{"formula": "breakdown of Si(CH₃)(CHCH₂) already adsorbed on copper (111) into SiCHCH₂* and CH₃*", "xc": "rev-vdW-DF2", "dTS(Si-C), breaking bond [Å]": 2.74, "magnitude of the imaginary vibrational wavenumber at the saddle point, slab kept rigid [cm-1]": 122, "total net Bader charge of the adsorbed species in the TS geometry [e]": 0.18, "ΔZPE‡ (forward) [eV]": -0.03}
{"formula": "cyclo[CH(SiH₃)CHCHCHCH]* → Cp* + SiH₃* on Ni-terminated δ-Ni₂Si(100) (* = adsorbed, axes b < a < c)", "xc": "rev-vdW-DF2", "remark": "it probably has a faster way to split", "dTS(Si-C), breaking bond [Å]": 2.83, "magnitude of the imaginary vibrational wavenumber at the saddle point, slab kept rigid [cm-1]": 163, "total net Bader charge of the adsorbed species in the TS geometry [e]": -0.05, "ΔZPE‡ (forward) [eV]": -0.07}